Computed values

formula; space group; system; functional; remark; result
MgPdAuZn(110); F-43m, #216; slab thickness = 13.3 Å; PBEsol; -; WF 4.40 eV
Co4Ni3; P63/m, #176; neutral cobalt monovacancy (V_Co) (next to 9 Co and 3 Ni), periodic cell with 28 atoms; r²SCAN; -; "mean outward displacement of first-shell atoms from the defect site -0.027 Å; maximum host-atom displacement 0.038 Å"
Zn4SSe2Te; Amm2, #38; aluminum incorporated on the zinc sublattice (Al_Zn) (next to 2 Se and 2 Te), 1 of 16 replaced; r²SCAN; -; "computed largest eigenvalue gap in the neighborhood of the Fermi level 1.302 eV; computed energy separation between the highest filled and lowest empty states 0.000 eV"
MnFe2Pt2Ni; P4/mmm, #123; silver incorporated on the iron sublattice (Ag_Fe) (site 3 of 3), 1 of 16 replaced; PBEsol; not the ground state; "mean density of states in a window of roughly ±0.4 eV centred on E_F 1.033 states/eV per atom; near-E_F spin polarization -29.73 %; cell spin magnetic moment 79.23 μ_B; maximum spin magnetic moment on a single atom 3.224 μ_B"
W2MoSe2Te4; P3m1; neutral W vacancy (next to 6 Te), 36-atom cell, from the pure elements; rev-vdW-DF2; -; defect formation energy 2.12 eV
CV2; P-3m1, #164; indium incorporated on the vanadium sublattice (In_V), 1 of 18 replaced; HSE06; -; energy of substitution 3.65 eV
Sc3Te2Se2(110); C2/m, #12; slab thickness = 7.4 Å; HSE06; -; mean density of states in a window of roughly ±0.2 eV centred on E_F 0.312 states/eV per atom
PdTeI2; P21/m, #11; -; optB88-vdW; doubtful: this method may have relaxed the cell to another structure than the given one; computed electronic band gap 0.00 eV
Sb2SSeTe; Cm, #8; two-dimensional crystal, 2-layer slab; HSE06+D3; -; computed electronic band gap 0.57 eV
Sc2Rh6B; Fm-3m, #225; neutral native boron interstitial (B_i), 36-atom supercell, referenced to the pure elements; HSE06; doubtful: it includes the strain energy of another functional's geometry; defect formation energy 0.14 eV
Nb2TiGe2; P4/mbm, #127; -; WC; doubtful: it includes the strain energy of another functional's geometry; formation energy -0.58 eV/atom
ThTlAuSe3; Cmcm; -; PBEsol; -; median optical transition energy 3.768 eV